{"compound": "GeO2", "space_group": "Pna21, orthorhombic", "system": "(010)-oriented surface, 7.2 Å film", "method": "r2SCAN", "IP [eV]": 8.16}
{"compound": "Nb4Se3S3", "space_group": "Pm, monoclinic", "method": "BEEF-vdW", "formation energy per atom [eV per atom]": -0.96}
{"compound": "RuCo2CuAl4", "space_group": "C2/m", "system": "Ir substituting for Co, 1 in 8", "method": "TASK", "density of states N(E) averaged over approximately EF ± 0.4 eV [states/eV per atom]": 0.320}
{"compound": "Co2AgAl4", "space_group": "R3m", "system": "Pt substituting for Co (3-fold site), 1 in 8", "method": "PBEsol", "lattice parameter a [Å]": 2.796, "unit cell dimension c [Å]": 43.85, "average distance from the dopant site to its 3 nearest neighbors [Å]": 2.472, "change in average atomic volume [%]": 1.550}
{"compound": "MoTe2", "system": "Al_{Mo} in a sheet, 1 in 12", "method": "r2SCAN", "lattice parameter a [Å]": 3.590, "separation of the outermost nuclei along the surface normal [Å]": 3.651, "average distance from the dopant site to its 6 nearest neighbors [Å]": 2.793, "per-atom area change ΔA/A0 [%]": 1.577}
{"compound": "Hf5Zn", "space_group": "P4/mmm, tetragonal", "system": "Hf_{i}^×, 24-atom cell", "method": "r2SCAN+D3(BJ)-ATM", "density of states N(E) averaged over approximately EF ± 0.4 eV [states/eV per atom]": 1.036}
{"compound": "Fe5Co6Ga", "space_group": "Immm", "system": "(001) surface, 17.9 Å film", "method": "PBEsol", "E_vac − EF [eV]": 5.07}
{"compound": "MgNi2P2", "space_group": "I4/mmm, tetragonal", "method": "HISS", "density of states N(E) averaged over approximately EF ± 0.4 eV [states/eV per atom]": 0.279}
{"compound": "LiMnAs", "space_group": "P4/nmm, tetragonal", "system": "V_{As}^×, 24-atom cell", "method": "LDA", "density of states N(E) averaged over approximately EF ± 0.4 eV [states/eV per atom]": 0.395, "maximum spin magnetic moment on a single atom [μB]": 3.333}
{"compound": "AgAuIn2O4", "space_group": "P2/m, monoclinic", "method": "OFR2", "remark": "doubtful: it includes the strain energy of another functional's geometry", "energy relative to the composition-weighted average of AgInO2 and AuInO2 in their R-3m forms [meV/atom]": -12.67}
{"compound": "ZnSn2", "space_group": "I4/mcm", "system": "Mg substituting for Zn, 1 in 8", "method": "PET-OMAD-S (machine-learned potential)", "energy of substitution [eV]": -0.38}
{"compound": "Nb5Ru6Pt", "space_group": "Immm, orthorhombic", "system": "(001)-oriented surface, 12.7 Å film", "method": "PET-OMAD-S (machine-learned potential)", "E_surf [J m⁻²]": 2.62}
{"compound": "Ta5Mo", "space_group": "P-3m1, trigonal", "system": "(10-10)-oriented surface, 8.0 Å film", "method": "r2SCAN", "E_vac − EF [eV]": 3.83}
{"compound": "Ca2Cu4PtGe3", "space_group": "C222, orthorhombic", "system": "Si_{Ge} (4-fold site), 1 in 9", "method": "PBEsol", "energy of substitution [eV]": -0.09}
{"compound": "Hf2TiGe2", "space_group": "P4/mbm, tetragonal", "method": "PET-OMat-S (machine-learned potential)", "GH [GPa]": 75.79, "modulus of elasticity (Hill average) [GPa]": 191.0, "C11 [GPa]": 227.0, "C12 [GPa]": 68.06, "C13 [GPa]": 103.9, "C33 [GPa]": 189.5}
{"compound": "Zr3AlSe", "space_group": "Cmcm", "method": "r2SCAN+SOC", "density of states N(E) averaged over approximately EF ± 0.4 eV [states/eV per atom]": 0.558}
{"compound": "In2S3", "system": "As_{S} (site 3 of 3) in a sheet, 1 in 12", "method": "r2SCAN+D4", "calculated width of the largest electronic gap close to EF [eV]": 0.972, "calculated energy gap between occupied and unoccupied states [eV]": 0.972}
{"compound": "Co3PdNi4", "space_group": "R3m, rhombohedral", "method": "r2SCAN+rVV10", "density of states N(E) averaged over approximately EF ± 0.4 eV [states/eV per atom]": 1.044, "spin polarization ratio near the Fermi energy [%]": -72.28, "maximum spin magnetic moment on a single atom [μB]": 2.048}
{"compound": "Ga2NP", "space_group": "Cm", "system": "neutral P-on-Ga antisite (site 3 of 4), 32-atom cell", "method": "SCAN+rVV10", "calculated energy gap between occupied and unoccupied states [eV]": 0.000}
{"compound": "Ir7Rh3", "space_group": "C2/m", "system": "(110) surface, 11.0 Å film", "method": "r2SCAN", "E_vac − EF [eV]": 5.34}
{"compound": "CsCrSe2", "space_group": "R-3m, rhombohedral", "method": "HSE06", "calculated energy gap [eV]": 1.70}
{"compound": "CuGa2AsSe2", "space_group": "Cmc21, orthorhombic", "system": "(010)-oriented surface, 3.4 Å film", "method": "PBEsol", "electron affinity χ [eV]": 3.67}
{"compound": "CaCo2P2", "space_group": "P4/nmm", "method": "LDA", "density of states N(E) averaged over approximately EF ± 0.2 eV [states/eV per atom]": 0.582}
{"compound": "Si", "space_group": "P21/m, monoclinic", "system": "(010)-oriented surface, 11.5 Å film, hydrogen-capped", "method": "r2SCAN", "IP [eV]": 4.97}